Computed values

Br2H5N (space group Imm2, orthorhombic) / r2SCAN+rVV10 / distance to the next valence band: 0.01 eV
Br6CdMn2 (space group P-31m, trigonal) / r2SCAN+U+rVV10 / hole mass (in the ab plane): 2.4 m_e
Ni5Pt (space group Cm, monoclinic) / HSE06 / theoretical band gap: 0.00 eV
MgRhRuZr (space group P4mm, tetragonal) / r²SCAN / shear modulus: 70.9 GPa / Young's modulus: 184 GPa / Poisson ratio: 0.30 / density: 8.20 g/cm³ / hydrostatic bulk modulus: 151 GPa / universal anisotropy index: 0.18